* ordered Ga0.5Al1.5O3 in Cm, (1 0 0) facet: r²SCAN surface energy γ 0.82 J/m²
* Ho2SrTe4 in Pnma: r2SCAN+rVV10 G 22 GPa, Young's modulus E 58 GPa
* Pt7Zr in Fm-3m: r²SCAN volume per atom 15.8 Å³/atom
* ordered Ba0.5Sr0.5O2 in C2/m: r²SCAN net spin moment 0.00 μ_B/atom
* SrH2Te2O8 in C2/c: r²SCAN ρ 4.45 g/cm^3, energy relative to the most stable decomposition products 52 meV atom⁻¹, cohesive energy of the solid 3.99 eV atom⁻¹
* Zr7Li2N10 in C2/m: r²SCAN volume per atom 12.6 Å³/atom
* ordered Ge0.75Si0.25 in P-4m2: r2SCAN+rVV10 volume per atom 21.9 Å³/atom
* Ti15PdZn16O48 in R3: r2SCANh calculated bandgap 3.37 eV
* PbCo4Th in I-4m2: r²SCAN ρ 11.36 g/cm^3, energy relative to the most stable decomposition products 240 meV atom⁻¹, cohesive energy of the solid 4.53 eV atom⁻¹, N(E_F) 0.33 per eV per atom
* Y3LaON3 in R3m: r2SCAN+rVV10 net spin moment 0.00 μ_B/atom
* Dy2Au2Sn in P42/mnm: r²SCAN ρ 12.04 g/cm^3, energy relative to the most stable decomposition products 40 meV atom⁻¹, N(E_F) 0.33 per eV per atom
* Mo4Dy2LiKO16 in C2/c: r2SCAN+rVV10 (remark: 4f moments left out) net spin moment 0.00 μ_B/atom
* Sc2Ge2Te5 in P-3m1: r2SCAN+rVV10 formation enthalpy -0.76 eV atom⁻¹
* Fe3VB4 in Pmm2: r²SCAN G 190 GPa, Young's modulus E 455 GPa
* Ga9Ni2Sc3 in Immm: r²SCAN average energy of a set of vacancies 0.56 eV
* laurionite-type barium hydroxide iodide: r2SCAN+rVV10 K_0 25 GPa
* Cu2BeGeSe4 in I-4: r2SCAN+rVV10 net spin moment 0.00 μ_B/atom
* Ca2ZnAlO7P in P21: r2SCAN+U, scaled to measurement r²SCAN+U emission energy E_em of Mn²⁺ 2.24 eV
* NbLi2NaSi4O12 in C2: r²SCAN dominant facet family's share of the equilibrium crystal shape (ECS) area 84 %
* NbNiBa2O6 in Fm-3m: r2SCAN+U volume per atom 13.1 Å³/atom
* Al2Ag6Mg in Immm, (0 1 3) facet: r²SCAN WF 4.45 eV
* MnMgO2 in R-3m: r2SCAN+U G 94 GPa, Young's modulus E 236 GPa
* Nb2PSe2 in P21/m, (1 0 -1) facet: r²SCAN WF 4.83 eV
* CuMgP in F-43m: r2SCAN+rVV10, with faces that a learned potential relaxed and DFT didn't E_f (5 nm NP, from slabs relaxed by MLIP, not DFT) -0.325 eV atom⁻¹